compound  space group  system  theory  remark  result
a shorted capacitor of polar (Pca21) Hf0.5Zr0.5O2 (111) between Rh(111) electrodes  -  6 cation planes thick, ordered alloy, fcc Rh strained to fit the film, abrupt single-domain model, polarization counted from cubic fluorite, with 1/2 H added for each outermost cation at its top interface, polarized away from the top interface  PBEsol on r²SCAN+rVV10 geometries  not checked against measurements; includes any change in the interface's reconstruction  H incorporation energy at the interface vs. the stoichiometric interface and H₂ at 0 K (uncorrected) -0.33 eV per H added
surface reaction CHCCHC_ads → CCHC_ads + CH_ads on Ir(111) with an O precoverage of 5.8 × 10¹⁴ atoms/cm²  -  periodic surface cell of 1.03 square nanometres  r²SCAN+rVV10//rev-vdW-DF2  not checked against measurements  Δ_rE for separately adsorbed species 0.01 eV
amorphous SiO₂ with 1.4 free OH groups per nm²  -  one impact of a neutral 5 eV Cl atom, perpendicular impact, aimed 0.34 Å laterally from an O atom lying 0.6 Å beneath the top and 1.46 Å from a Si atom 1.2 Å beneath the top, 0 K slab  r²SCAN+rVV10 on r²SCAN geometries  not checked against measurements; one trajectory, not a mean; a learned potential made the glass  lasting energy change of the relaxed slab holding the Cl and whatever left it, at rest, relative to the untouched slab and the free projectile -0.77 eV
threefold-coordinated P bonded to two N and one O, in place of a Si dangling bond, near the Si₂N₂O/Si(001) interface  -  z = 3.5 Å into amorphous Si₂N₂O, with z = 0 at interface 1  HSE06 hybrid DFT  one site in one model  total spin magnetic moment (q = 0) 0.00 μ_B; distance from the P atom to its nearest bonded neighbor, O, in the 0 charge state 1.616 Å; net atomic charge on the P atom from IAO population analysis, charge state 0 1.10 e
clean Cu(110)  -  ordered monolayer of the carboxylic acid C7H6O2 (R-COOH → RCOO* + ½ H2, R = phenyl), grafting density 3.72 molecules/nm², 1 per simulation cell  r²SCAN+rVV10 on rev-vdW-DF2 geometries  not checked against measurements; a thicker slab binds a little more weakly  reaction energy per molecule relative to the uncoated surface and gas-phase molecules (negative = favorable) -1.75 eV
interstitial O near SiO₂ on the (0001) and (000-1) faces of 4H-SiC  -  0.6 Å from interface 2 on the amorphous SiO₂ side, C face (0001̄) of 4H-SiC, q = 0: 2 Si bonds, q = -2: 2 Si bonds  HSE06 hybrid DFT  one site in one model; shallow levels aren't counted; includes a wider rearrangement of the stack; its rebonding leaves an atom further out short of a bond; the defect moves or rebonds away from this site  equilibrium defect charge at E_F − E_V = 0, referenced to the 4H-SiC valence band 0.00 e; lowest-formation-energy charge state at the 4H-SiC conduction band minimum -2 e
diamond cubic Si  Fd-3m  In on Si's site next to In on Si's site, in its lowest form at each charge  HSE06 hybrid DFT  -  lowest of the three principal elastic dipole components, charge -1, Fermi level pinned to the VBM (positive = lattice dilation) 7.6 eV; middle eigenvalue of the elastic dipole tensor, charge state -1, E_F at the valence band maximum (positive for lattice expansion) 16.9 eV; largest elastic dipole eigenvalue at charge -1, Fermi energy at the valence-band maximum (positive if the lattice expands) 16.9 eV
hydroxylated (1̄11) facet of m-HfO₂ bearing 2.3 terminal and 2.3 bridging OH groups plus 2.3 adsorbed H₂O per nm²  -  Si atom (in Cl4Si2; bonded to 3 Cl and Si) of reacted Si2Cl6 (split into Cl4Si2 (on O) and 2 × Cl (on Hf)), 0.76 nm⁻² coverage  HSE06 ΔSCF on r²SCAN+rVV10 geometries  not checked against measurements; other products may be lower  chemical shift ΔE_b of the silicon 2p3/2 binding energy relative to silicon bonded to 3 chlorine atoms and to silicon in Si₂Cl₆ vapour -1.76 eV
reaction Hf(NH2)(Cp)* → Hf(Cp)* + NH2* on Hf/N-terminated HfN(100)  -  -  harmonic transition-state theory on r²SCAN+rVV10//rev-vdW-DF2  the same calculation in rev-vdW-DF2 missed its lab check on barriers  lg(k_fwd/s⁻¹) at 200 °C -3.3; lg(k_fwd/s⁻¹) at 300 °C -0.5; lg(k_fwd/s⁻¹) at 400 °C 1.5; log10 of the reverse rate coefficient in s⁻¹ per surface site at 300 °C, for unit coverages of the reacting species 9.5
amorphous In-Ga-Zn-O (In:Ga:Zn = 3:1:1)  -  Ga atom (bonded to 4 O; 3.73 Å from the defect) at interstitial H (charge +1; as a hydroxyl; nearest metals In at 2.5 Å, Ga at 2.6 Å, In at 2.7 Å, In at 2.7 Å and In at 2.7 Å)  HSE06 on r²SCAN geometries  such values missed their lab check; a learned potential made the glass  C_Q (e²qQ/h) of ⁷¹Ga 13.2 MHz
diffusion of the pair of substitutional P and a vacancy on Si sites along the coincidence interface of tetragonal MoSi2(110) with N-terminated TiN(111)  -  matched at 4:9 surface cells, rotated by 0.1°, TiN strained by 0.9% and 0.6%  RPBE  the same calculation in r2SCAN missed its lab check; an idealized interface  ΔE_seg (reference: same defect in bulk MoSi₂, negative = segregation favored) -1.18 eV
wurtzite AlN  -  Zr incorporated on the Al sublattice neighboring a N self-interstitial, lowest-energy structure taken separately for each charge  HSE06 hybrid DFT  not checked against measurements  ΔE_f (q = -2, E_F = E_VBM) at a hydrostatic volume change ΔV/V_0 = -1.5% 353 meV; ΔE_f (q = -2, E_F = E_VBM) at a hydrostatic volume change ΔV/V_0 = +1.5% -346 meV; ΔE_form (-2% biaxial strain, (001) plane, q = -2, E_F at VBM) 1292 meV; ΔE_form (+2% biaxial strain, (001) plane, q = -2, E_F at VBM) -1325 meV; change in defect formation energy at -1% strain under uniaxial stress along [100] for charge state -2, most favorable orientation, Fermi level at the VBM 188 meV; change in defect formation energy at +1% strain under uniaxial stress along [100] for charge state -2, most favorable orientation, Fermi level at the VBM -268 meV